First-principles data

We ran DFT-HSE06 on the complex formed by a substitutional Te impurity and a substitutional N impurity in diamond cubic Si in Fd-3m (ground-state configuration in each charge state) and found that its change in formation energy at a hydrostatic volume change of -1.5% (charge +1, Fermi level at the valence band top) is -92 meV, its change in formation energy at a hydrostatic volume change of +1.5% (charge +1, Fermi level at the valence band top) is 86 meV, its change in formation energy at -2% biaxial strain in the (001) plane in the most favourable orientation (charge +1, Fermi level at the valence band top) is -89 meV, its change in formation energy at +2% biaxial strain in the (001) plane in the most favourable orientation (charge +1, Fermi level at the valence band top) is 287 meV, its change in formation energy at -1% strain under uniaxial stress along [110] in the most favourable orientation (charge +1, Fermi level at the valence band top) is -42 meV and its change in formation energy at +1% strain under uniaxial stress along [110] in the most favourable orientation (charge +1, Fermi level at the valence band top) is -9 meV.

When H loss from Si₂H₆* to give SiH₃SiH₂* and H* on the Si-terminated (110) facet of Mo₃Si already carrying 8.9 Si adatoms per nm² (A = 1.35 nm²) is calculated with RPBE//rev-vdW-DF2 (remark: not checked against measurements), the reaction energy (each species adsorbed separately) is -0.96 eV.

When hydroxylated m-ZrO₂(001) (7.5 bridging OH nm⁻²) after exchange of 0.9 OH nm⁻² for F (cell area 1.07 nm²) is calculated with r²SCAN+rVV10, the mean Bader charge (added F bonded to 2 Zr) is -0.77 e and the mean F-Zr bond length (added F bonded to 2 Zr) is 2.151 Å.

We ran rev-vdW-DF2 on the reaction Ru(EtCp)2* → Ru(EtCp)* + (EtCp)* on Ru(10-15) precovered with 5.9 NH per nm² (A = 1.69 nm²) (remark: this method missed its lab check on clean surfaces' barriers; the layer rearranges into a higher form than its reference, and a lower one may exist; an adsorbate's ring lies on the surface, and has nearly left its metal; an adsorbed state may be short-lived; the barrier may be too high, as the path starts above the reactants' lowest state; the search may have missed a lower arrangement of the layer) and found that its activation barrier from the adsorbed reactant is 0.52 eV.

We ran DFT-r2SCAN on an extra Ir atom in amorphous CaMgSi2O6 (charge -1, mean over cells' lowest sites) (remark: a learned potential made the glass) and found that its Bader charge of Ir is -0.81 e and its net spin moment is 0.0 μB.

When a substitutional vanadium impurity at the Al site in alpha-AlF₃ in R-3c (growth conditions chosen to minimise the dopant's formation energy, chemical potentials of -1.14 eV (V) and -3.44 eV (Al) referenced to the elements) is calculated with r²SCAN with HSE06 band edges (remark: not checked against measurements), the formation energy with Fermi level at valence band top (charge +1) is -3.59 eV, the formation energy with Fermi level at valence band top (charge 0) is 0.23 eV and the formation energy with Fermi level at valence band top (charge -1) is 7.62 eV.

We ran r²SCAN+rVV10 on an unsupported 6-cation-layer ZrO₂ (-111) slab cleaved from the monoclinic P21/c phase (bare surfaces, 1 Y_Zr paired with 1 H_i per 44 Å² of cell area, dopants in the surface cation layer) (remark: not checked against measurements) and found that its mean change on doping in the bond vectors of cation layer 1 (counted from the face near the dopants) is 0.20 Å, its mean change on doping in the bond vectors of cation layer 2 (counted from the face near the dopants) is 0.06 Å, its mean change on doping in the bond vectors of cation layer 3 (counted from the face near the dopants) is 0.02 Å, its mean change on doping in the bond vectors of cation layer 4 (counted from the face near the dopants) is 0.01 Å, its mean change on doping in the bond vectors of cation layer 5 (counted from the face near the dopants) is 0.00 Å and its mean change on doping in the bond vectors of cation layer 6 (counted from the face near the dopants) is 0.00 Å.

When Mo hopping between interstitial positions in wurtzite GaN in P6₃mc (path: the lowest for long-range travel within one plane, charge +2) is calculated with DFT-HSE06 (remark: a rival form or path lies close; a loosely converged saddle; not checked against measurements), the migration volume (positive if pressure raises the barrier) is 5.1 Å³.

We ran LC-ωPBE-D3(BJ)/SMD//B3LYP-D4 on the aqueous cleavage of the In-P bond of In(OH)2(H2O)-PH2 (a cluster model of InP) by HF (4 further explicit waters, etchant at 1 mol/L, an alternative to the lowest path found, a path on which the metal first binds the new group) (remark: this method missed its lab check; the metal has fewer neighbors than in many solids, so may react far more easily than its film; the metal may hold too few waters; ωB97M-V's barriers on metals are below measured ones) and found that its Gibbs energy barrier at 25 °C (largest rise from the reactants or any minimum reached first) is 78.5 kJ/mol.

We ran TASK on interstitial oxygen near the interface between HfO₂ and Si(001) (7.8 Å into the Si from interface 2, the lower (001) face of Si against HfO2, bonded to 2 Si at charge 0) (remark: one site in one model; shallow levels aren't counted) and found that its stable charge across the gap of Si is 0.00 e.

We ran HSE06 on r²SCAN geometries on SnO2 (P42/mnm) with V on 4.17% of the Sn sites (1.1×10²¹ cm⁻³) (periodic array of neutral dopants, at the undoped r2SCAN lattice, no spin-orbit coupling) (remark: not checked against measurements) and found that its magnetic moment per dopant is 1 μB, its magnetic moment on V is 1.01 μB and its magnetic moment on V's neighbors is -0.10 μB.

When one N2 molecule in amorphous Na2Si2O5 is calculated with transition-state theory on PBE0-D3(BJ) on r²SCAN+rVV10 geometries (remark: not checked against measurements; a learned potential made the glass; uncertain by an order of magnitude or more; a real film may be far more permeable; in some cells a lower path may be missing, or what the saddle joins is unconfirmed, or the barrier is only a lower bound for its path, or one of the path's saddles is unconfirmed, so the barrier may be too low), the log10 of the permeability in mol/(m s Pa) (dilute gas, 25 °C, median over 5 cells) is -42.2, the log10 of the permeability in mol/(m s Pa) (dilute gas, 200 °C, median over 5 cells) is -32.2 and the log10 of the permeability in mol/(m s Pa) (dilute gas, 400 °C, median over 5 cells) is -27.1.

When the complex formed by a substitutional Zr impurity at the Hf site and a substitutional Ta impurity at the Hf site in monoclinic HfO₂ in P2₁/c (charge +1, atom: Zr with 7 O at 2.03 to 2.33 Å, part of the defect) is calculated with r²SCAN ΔSCF (remark: such values missed their lab check, which had only other elements), the core-level Zr 3d binding-energy shift (relative to Zr on Hf's site at charge 0) is 0.19 eV, the initial-state part of the Zr 3d shift (relative to Zr on Hf's site at charge 0) is 0.18 eV and the final-state (screening) part of the Zr 3d shift (relative to Zr on Hf's site at charge 0) is 0.01 eV.

We ran DFT-r2SCAN on Sb hopping between interstitial positions in RhSi in Pnma (lattice parameters b < a < c) and found that its Bader charge of Sb (in the lowest state) is 0.59 e, its magnetic moment of Sb (in the lowest state) is 0 μB, its relaxation volume (in the lowest state) is 25.3 Å³, its shortest Sb-Rh distance (in the lowest state) is 2.57 Å and its shortest Sb-Si distance (in the lowest state) is 2.78 Å.

We ran LAK on r²SCAN geometries on an O atom (bonded to 3 Ga; 3.08 Å from the defect) at an O vacancy (charge +2; the missing O was bonded to 3 Ga; nearest metals Ga at 1.6 Å, Ga at 2.2 Å, Ga at 2.6 Å, Ga at 3.3 Å and Ga at 3.4 Å) in amorphous Ga-Zn-O with Ga:Zn = 5:1 (remark: such values missed their lab check; a learned potential made the glass; includes a lasting rearrangement of the glass) and found that its quadrupole coupling C_Q of ¹⁷O is 4.51 MHz.

When a Cl atom (in Cl3Zr; bonded to Zr) of reacted ZrCl4 (split into Cl3Zr (on Ga and O) and Cl (on Ga)) on pristine (010) facet of β-phase Ga₂O₃ (coverage 0.73 × 10¹⁴ cm⁻²) is calculated with HSE06 ΔSCF on r²SCAN+rVV10 geometries (remark: not checked against measurements; the surface is metastable, as it has a lower form; other products may be lower), the core-level Cl 2p3/2 binding-energy shift (relative to Cl bonded to Zr in gaseous ZrCl4) is -2.36 eV.

We ran RPBE ΔSCF on r²SCAN+rVV10 geometries on an O atom (in C11H10Co2O5; bonded to C; O-C 1.16 Å; one of 4 alike) of the adsorbed product of the step CCTBA → CO* + C11H10Co2O5* (CCTBA dissociates at its Co-C bond) on bare Cu(111) (coverage 1.14 per nm²) (remark: its lab check passed, but had no case like this; the product may have lower forms) and found that its core-level O 1s binding energy (from the Fermi level, calibrated to one measured line) is 531.83 eV.

When the step in which adsorbed WF₆ and adsorbed Al react to give adsorbed WF₅ and adsorbed AlF on W(110) is calculated with harmonic transition-state theory on RPBE//rev-vdW-DF2 (remark: an adsorbed state has a lower form, perhaps behind a barrier; the saddle is only one stage's, and another may be higher; DFT didn't follow the whole path), the log10 of the forward rate constant in s⁻¹ (200 °C, per site at unit coverages) is 11.1, the log10 of the forward rate constant in s⁻¹ (300 °C, per site at unit coverages) is 11.3 and the log10 of the forward rate constant in s⁻¹ (400 °C, per site at unit coverages) is 11.5.

We ran r²SCAN+rVV10 on MeOH adsorbed on bare 4H-SiC(11-20) (molecular adsorbate, areal density 0.93 nm⁻²) (remark: this method missed its lab check; at best metastable, as a reacted form is lower in r2SCAN+rVV10) and found that its adsorption energy (negative if bound) is -1.78 eV.

When substitutional Ru at the Ni site 1.4 Å below the Al-terminated NiAl(100) surface is calculated with BEEF-vdW on rescaled rev-vdW-DF2 geometries (remark: the same calculation in rev-vdW-DF2 missed its lab check on pure metals; the clean slab may be magnetic), the substitution energy (Ru taken from solid Ru, Ni returned to ferromagnetic solid Ni) is -0.29 eV.

We ran r²SCAN+rVV10 on Rh on Hf's site in 1T-HfS2 in P-3m1 (remark: the spin is unsure) and found that its unpaired electrons (charge 0) is 1 and its unpaired electrons (charge -1) is 0.0.

When polar orthorhombic (Pca21) ZrO2 with Ga on 6.25% of the cation sites and compensating vacancies on 1.56% of the O sites ((001) film at -2% biaxial strain, one quasi-random Zr30Ga2O63 cell, uniform polarization reversal with oxygen crossing the cation planes, through Pbcm) is calculated with DFT-r2SCAN (remark: not checked against measurements), the switching barrier is 118.3 meV per formula unit, the energy of the reversed state relative to the start, with the dopants left in place is 11.7 meV per formula unit and the spontaneous polarization (half the charge switched along c) is 70.7 μC/cm².

When extra N atom at an interstitial site near the SiO₂/Si₃N₄ interface (d = 1.2 Å from interface 1 into a-SiO₂, bonding: 1 N (q = +3), 3 Si (q = -3)) is calculated with HISS (remark: one site in one model; shallow levels aren't counted; includes a wider rearrangement of the stack; its rebonding leaves an atom further out short of a bond; the defect moves or rebonds away from this site; its depth differs with its charge), the stable charge with the Fermi level at the VBM of amorphous Si3N4 is 2 e and the stable charge with the Fermi level at the CBM of amorphous Si3N4 is -3 e.

We ran DFT-HSE06 on Pb on Be's site in wurtzite BeO in P63mc and found that its zero phonon line (electron capture at charge +1) is 5.91 eV, its relaxation energy (electron capture at charge +1) is 1.18 eV, its mean phonon energy (electron capture at charge +1) is 100 meV, its lower bound on the Huang Rhys factor (electron capture at charge +1) is 11.7, its classical barrier to nonradiative capture (electron capture at charge +1) is 4.74 eV and its emission peak if radiative (electron capture at charge +1) is 4.73 eV.